DFT results

Ti₈C₅O₃ (space group R3̄m, #166), neutral point defect V_Ti (next to 4 C and 2 O), 32-atom cell, from the pure elements by HSE06 (remark: doubtful: it includes the strain energy of another functional's geometry) → energy of formation 4.98 eV
ZnPt₉Ti₂ (space group P4/mmm, #123), neutral point defect V_Ti, 24-atom cell, from the pure elements by AM05 (remark: doubtful: it includes the strain energy of another functional's geometry) → energy of formation 4.92 eV
Ge₃SSeTe (space group P1, #1), neutral point defect V_S (site 1 of 2), 36-atom cell, from the pure elements by LDA (remark: doubtful: it includes the strain energy of another functional's geometry) → energy of formation 2.48 eV
WMo3Se4Te4 (space group Pmm2), neutral Se vacancy (next to 3 Mo), 24-atom cell, from the pure elements by r2SCAN+rVV10 → energy of formation 3.29 eV
GaFeMn₂C (space group P4/mmm, #123), neutral point defect Fe_Ga, 30-atom cell, from the pure elements by r2SCAN+rVV10 → energy of formation 0.76 eV
Sc₆Si₂Te₃Se (space group P1̄, #2), neutral point defect V_Te (site 1 of 2), 36-atom cell, from the pure elements by r2SCAN → energy of formation 3.75 eV
ZrRa₂O₄ (space group I4/mmm, #139), neutral point defect V_Ra, 35-atom cell, from the pure elements by mBEEF (remark: doubtful: it includes the strain energy of another functional's geometry) → energy of formation 7.65 eV
Ga₈TeSe₅S₂ (space group P1, #1), neutral point defect Te_Ga (site 6 of 8), 32-atom cell, from the pure elements by r2SCAN+D3(BJ) → energy of formation 2.94 eV